When monolayer NbOBr₂ in the NbOI₂ structure (at -2% strain along the halogen-bridged axis with the other axis held, relaxed from a polar start) is calculated with HSE06 on r²SCAN+rVV10 geometries (remark: not checked against measurements), the 2D polarization (in-plane) is 130 pC/m and the metal-ion effective charge averaged over its polar off-centering is 9.6 e.

When monolayer GeSe in the SnS structure (at +4% strain along the zigzag axis with the other axis held, relaxed from a polar start) is calculated with HSE06 on r²SCAN+rVV10 geometries (remark: not checked against measurements), the 2D polarization (in-plane) is 450 pC/m and the metal-ion effective charge averaged over its polar off-centering is 4.2 e.

We ran HSE06 on r²SCAN+rVV10 geometries on monolayer SnSe in the SnS structure (at +4% strain along the armchair axis with the other axis held, relaxed from a polar start) (remark: not checked against measurements) and found that its 2D polarization (in-plane) is 351 pC/m and its metal-ion effective charge averaged over its polar off-centering is 4.5 e.

We ran r²SCAN+rVV10 on an SnS-type monolayer of GeS (at -4% biaxial strain, relaxed from a polar start) (remark: not checked against measurements; the polarization's branch is taken from another method) and found that its 2D polarization (in-plane) is 572 pC/m and its metal-ion effective charge averaged over its polar off-centering is 4.6 e.

When monolayer SnTe in the SnS structure (at -2% biaxial strain, relaxed from a polar start) is calculated with HSE06 on r²SCAN+rVV10 geometries (remark: not checked against measurements), the 2D polarization (in-plane) is 133 pC/m and the metal-ion effective charge averaged over its polar off-centering is 7.5 e.